DFT results

r2SCAN predicts that LaAgAuIn (F-43m) has a σ_abs/V for a small spherical nanoparticle in water at λ = 400–700 nm of 27 μm²/μm³ and a σ_abs/V for a small spherical nanoparticle in water at λ = 700–1350 nm of 3.5 μm²/μm³.
r2SCAN gives rhombohedral Ba2Ga2Zn15 (R-3m) a σ_abs/V for a small spherical nanoparticle in water at λ = 400–700 nm of 8.1 μm²/μm³ and a σ_abs/V for a small spherical nanoparticle in water at λ = 700–1350 nm of 2.6 μm²/μm³.
r2SCAN predicts that ScPd5Al4 (P4/mmm) has a σ_abs/V for a small spherical nanoparticle in water at λ = 400–700 nm of 32 μm²/μm³ and a σ_abs/V for a small spherical nanoparticle in water at λ = 700–1350 nm of 3.7 μm²/μm³.
r2SCAN gives tetragonal CaIr2TiZr (I-4m2) a σ_abs/V for a small spherical nanoparticle in water at λ = 400–700 nm of 14 μm²/μm³ and a σ_abs/V for a small spherical nanoparticle in water at λ = 700–1350 nm of 7.2 μm²/μm³.
r2SCAN gives Ag2F3 (R-3c) a σ_abs/V for a small spherical nanoparticle in water at λ = 400–700 nm of 6.7 μm²/μm³ and a σ_abs/V for a small spherical nanoparticle in water at λ = 700–1350 nm of 28 μm²/μm³.
r2SCAN gives Sc2NiCuC (P4/mmm) a σ_abs/V for a small spherical nanoparticle in water at λ = 400–700 nm of 20 μm²/μm³ and a σ_abs/V for a small spherical nanoparticle in water at λ = 700–1350 nm of 8.6 μm²/μm³.
r2SCAN predicts that orthorhombic Cu3GeS4 (Pmn21) has a σ_abs/V for a small spherical nanoparticle in water at λ = 400–700 nm of 5.4 μm²/μm³ and a σ_abs/V for a small spherical nanoparticle in water at λ = 700–1350 nm of 14 μm²/μm³.
r2SCAN predicts that cubic Al12MgY4 (Im-3m) has a σ_abs/V for a small spherical nanoparticle in water at λ = 400–700 nm of 11 μm²/μm³ and a σ_abs/V for a small spherical nanoparticle in water at λ = 700–1350 nm of 3.3 μm²/μm³.
r2SCAN gives Ca2Pd6Ge (C2/m) a σ_abs/V for a small spherical nanoparticle in water at λ = 400–700 nm of 21 μm²/μm³ and a σ_abs/V for a small spherical nanoparticle in water at λ = 700–1350 nm of 5.1 μm²/μm³.
r2SCAN predicts that tetragonal Al4Au3Ba2Si (P-4m2) has a σ_abs/V for a small spherical nanoparticle in water at λ = 400–700 nm of 20 μm²/μm³ and a σ_abs/V for a small spherical nanoparticle in water at λ = 700–1350 nm of 5.6 μm²/μm³.
r2SCAN predicts that hexagonal Ge3Sc10Si3 (P-62m) has a σ_abs/V for a small spherical nanoparticle in water at λ = 400–700 nm of 15 μm²/μm³ and a σ_abs/V for a small spherical nanoparticle in water at λ = 700–1350 nm of 4.4 μm²/μm³.
r2SCAN gives orthorhombic PdPtZn6 (Fmmm) a σ_abs/V for a small spherical nanoparticle in water at λ = 400–700 nm of 18 μm²/μm³ and a σ_abs/V for a small spherical nanoparticle in water at λ = 700–1350 nm of 2.5 μm²/μm³.
r2SCAN+rVV10 predicts that tetragonal Bi2LaPd2 (P4/nmm) has a σ_abs/V for a small spherical nanoparticle in water at λ = 400–700 nm of 19 μm²/μm³ and a σ_abs/V for a small spherical nanoparticle in water at λ = 700–1350 nm of 7.3 μm²/μm³.
r2SCAN gives Ni2Cu3Ga8 (Cmmm) a σ_abs/V for a small spherical nanoparticle in water at λ = 400–700 nm of 13 μm²/μm³ and a σ_abs/V for a small spherical nanoparticle in water at λ = 700–1350 nm of 5.0 μm²/μm³.
r2SCAN predicts that Ca3Zn2Ga (P4/mmm) has a σ_abs/V for a small spherical nanoparticle in water at λ = 400–700 nm of 29 μm²/μm³ and a σ_abs/V for a small spherical nanoparticle in water at λ = 700–1350 nm of 6.0 μm²/μm³.
r2SCAN predicts that cubic CaInMgY (F-43m) has a σ_abs/V for a small spherical nanoparticle in water at λ = 400–700 nm of 17 μm²/μm³ and a σ_abs/V for a small spherical nanoparticle in water at λ = 700–1350 nm of 6.6 μm²/μm³.
r2SCAN predicts that orthorhombic Ca2GeN2 (Cmce) has a σ_abs/V for a small spherical nanoparticle in water at λ = 400–700 nm of 4.9 μm²/μm³ and a σ_abs/V for a small spherical nanoparticle in water at λ = 700–1350 nm of 9.9 μm²/μm³.
r2SCAN gives rhombohedral Cu8InMg3 (R3m) a σ_abs/V for a small spherical nanoparticle in water at λ = 400–700 nm of 21 μm²/μm³ and a σ_abs/V for a small spherical nanoparticle in water at λ = 700–1350 nm of 3.0 μm²/μm³.
r2SCAN gives tetragonal CaMoNiP2 (I-4m2) a σ_abs/V for a small spherical nanoparticle in water at λ = 400–700 nm of 18 μm²/μm³ and a σ_abs/V for a small spherical nanoparticle in water at λ = 700–1350 nm of 6.4 μm²/μm³.
r2SCAN predicts that rhombohedral Fe3GaN (R-3m) has a σ_abs/V for a small spherical nanoparticle in water at λ = 400–700 nm of 12 μm²/μm³ and a σ_abs/V for a small spherical nanoparticle in water at λ = 700–1350 nm of 5.5 μm²/μm³.
r2SCAN predicts that Sc5MgAu6 (Immm) has a σ_abs/V for a small spherical nanoparticle in water at λ = 400–700 nm of 28 μm²/μm³ and a σ_abs/V for a small spherical nanoparticle in water at λ = 700–1350 nm of 6.8 μm²/μm³.
r2SCAN gives monoclinic Ba2Pt2Sr (C2/m) a σ_abs/V for a small spherical nanoparticle in water at λ = 400–700 nm of 18 μm²/μm³ and a σ_abs/V for a small spherical nanoparticle in water at λ = 700–1350 nm of 11 μm²/μm³.
r2SCAN+rVV10 predicts that monoclinic Sb3ScY2 (C2/m) has a σ_abs/V for a small spherical nanoparticle in water at λ = 400–700 nm of 13 μm²/μm³ and a σ_abs/V for a small spherical nanoparticle in water at λ = 700–1350 nm of 4.5 μm²/μm³.
r2SCAN+rVV10 predicts that cubic Bi3Ni (Im-3) has a σ_abs/V for a small spherical nanoparticle in water at λ = 400–700 nm of 14 μm²/μm³ and a σ_abs/V for a small spherical nanoparticle in water at λ = 700–1350 nm of 3.7 μm²/μm³.